Simulation summary

Compound	Space group	System	Theory	Remark	Result
wurtzite-stannite Cu₂CdSnS₄	-	Al at the Sn position, at the chemical potential limit most favorable to the defect	r2SCAN with HSE06 band edges	-	formation energy with Fermi level in mid gap 0.38 eV
2H-WSe2	P63/mmc	Zn on W's site	DD-RSH-CAM	further charges may be stable	zero phonon line (electron capture at charge 0) 1.14 eV; relaxation energy (electron capture at charge 0) 0.05 eV; emission peak if radiative (electron capture at charge 0) 1.09 eV; emission width at 300 K (electron capture at charge 0) 0.12 eV
Y3RhSi2	Pnma	(100) surface, ending in Si over Y	DFT-r2SCAN	-	surface energy 1.27 J/m²
Mg₂Cd₂TeSe₃	C2	interstitial H atom, at the chemical potential limit most favorable to the defect	r2SCAN+rVV10 with HSE06 band edges	-	formation energy with Fermi level at valence band top (charge +1) 0.51 eV; formation energy with Fermi level at valence band top (charge 0) 2.62 eV; formation energy with Fermi level at valence band top (charge -1) 3.47 eV
Mg₆SeS₅	C2/m	Cr at the Mg position, on the 4i (0.26, 0, 0.75) site	r2SCAN with HSE06 band edges	-	emission width at 300 K (hole capture at charge 0) 0.51 eV
NiPt3	I4/mmm	(112) surface, ending in NiPt3 over NiPt3	DFT-r2SCAN	-	outer atoms move out from slab middle (Ni) -0.05 Å; outer atoms move out from slab middle (Pt) 0.00 Å
CaMg₃SiN₄	I4₁/a	Al at the Si position	DFT-HSE06	further charges may be stable	transition level above valence band (0/-1) 0.56 eV; transition level below conduction band (0/-1) 3.14 eV
Ca₂Sb₂O₇ (110)	Imma	top layer half a layer of O, then O and 2 O	DFT-r2SCAN	-	mean surface energy 1.30 J/m²; filled surface states above valence top 0.68 eV; empty surface states below conduction bottom 0.32 eV; mean tensile surface stress averaged over directions 2.6 N/m
CaZnOS	P6₃mc	Zn vacancy	r2SCAN with HSE06 band edges	-	emission width at 300 K (electron capture at charge -1) 0.47 eV
wurtzite AlN	P63mc	W on Al's site	r2SCAN with HSE06 band edges	-	zero phonon line (electron capture at charge +2) 3.25 eV; relaxation energy (electron capture at charge +2) 0.77 eV; mean phonon energy (electron capture at charge +2) 97 meV; lower bound on the Huang Rhys factor (electron capture at charge +2) 8.0; classical barrier to nonradiative capture (electron capture at charge +2) 1.99 eV; emission peak if radiative (electron capture at charge +2) 2.48 eV
Cu₃N	Pm-3m	Cu vacancy diffusion, ion charge: 1, path: the easiest	r2SCAN on a learned potential's paths	-	migration barrier 0.58 eV
LaSiBO5	P31	-	DFT-r2SCAN	-	calculated least direct gap 5.22 eV